First-principles data

Formula & Symmetry & Case & Theory & Remark & Result \\
\hline
LaYO2H2 & P4/nmm & - & PBE & - & energy of formation -2.23 eV/atom \\
VCrAs2 & Pmc21 & (010) surface, 12.3 Å film & LDA & - & surface energy 2.63 J/m2 \\
Hf5ZrN6 & P2/m & neutral native N interstitial (N(i)), 24-atom simulation cell, with respect to the elemental phases & LDA & doubtful: it includes the strain energy of another functional's geometry & defect formation energy 2.11 eV \\
Li2GaAlO4 & C2/m & neutral Al vacancy (VAl), 32-atom simulation cell, with respect to the elemental phases & PBE & doubtful: it includes the strain energy of another functional's geometry & defect formation energy 11.30 eV \\
KCl (potassium chloride) & Immm & neutral K vacancy (VK), biaxially strained by -1% in the (110) plane, supercell of 32 atoms, chlorine-rich & SevenNet-0 (machine-learned potential) & - & defect formation energy -0.56 eV \\
Si3C & C2/m & C-site B (BC), x_B = 25% & revPBE & - & density of states within about 0.4 eV of the Fermi level 0.113 states/eV per atom \\
Sb3Al3P2As4 & Cm & - & MACE-MPA-0 (machine-learned potential) & - & volume 24.5 Å³/atom \\
CuPt-type InGaP2 & - & - & MACE-MPA-0 (machine-learned potential) & - & volume 23.9 Å³/atom \\
NbTi3O8 & Cmmm & - & r2SCAN & - & lattice constant a 6.570 Å; lattice constant b 6.618 Å; lattice constant c 5.974 Å \\
VSi2 (vanadium disilicide) & - & slab model of the (001) surface, about 10 Å thick, with hafnium in place of the outermost vanadium & rVV10 & - & density of states within about 0.2 eV of the Fermi level 0.607 states/eV per atom \\
chalcopyrite AgGaS2 & I-42d & (110) surface, 18.0 Å film & r2SCAN & - & surface energy 0.46 J/m2 \\
Hf2TiN3 & I4/mmm & - & PBEsol & - & density of states within about 0.4 eV of the Fermi level 0.351 states/eV per atom \\
(001) orthorhombic TiNiSi surface & - & 7.0 Å thin film & SevenNet-0 (machine-learned potential) & - & surface energy 2.09 J/m2 \\
LaIrSi3 & I4mm & (100) surface, 8.5 Å film & PBEsol & - & work function 4.11 eV \\
Sc2AlN3 & - & (001) film, about 13 Å thick, with In for the outermost Sc & AM05 & - & ionization energy 3.30 eV \\
RuZnB4 & Pmm2 & - & PBE & - & density of states within about 0.2 eV of the Fermi level 0.385 states/eV per atom; shear modulus (Hill average) 109.9 GPa; Young's modulus (Hill average) 280.9 GPa \\